Simulation summary

MnPo₂O₆ (P2₁/c) was studied in r²SCAN+U, where its shortest Mn–O bond length equals 1.89 Å and its shortest Po–O bond length equals 2.04 Å.